Simulation summary

crystal & space group & theory & result \\
\hline
NaInTe2 & I-42d & r2SCAN+rVV10 & net magnetic moment μ 0.00 μ_B/atom \\
wurtzite-stannite copper zinc germanium sulfide & Pmn21 & r2SCAN & BTE-calculated LTC along the a axis at 300 K using r2SCAN 8.99 W/(m K); component of the lattice thermal conductivity tensor along b at 300 K (DFT-r2SCAN, BTE) 7.71 W/(m K); lattice contribution to the c-axis thermal conductivity at 300 K from Boltzmann transport theory at the r2SCAN level 9.31 W/(m K); phonon MFP at 50% of cumulative κ_L at 300 K from the Boltzmann transport equation with r2SCAN 176.9 nm; average lattice thermal conductivity κ_L at 300 K without isotope scattering (Boltzmann transport equation, r2SCAN) 8.76 W/(m K); four-phonon (4ph) share of scattering among the phonons responsible for heat transport at 300 K from the Peierls–Boltzmann equation in r2SCAN 12.8 % \\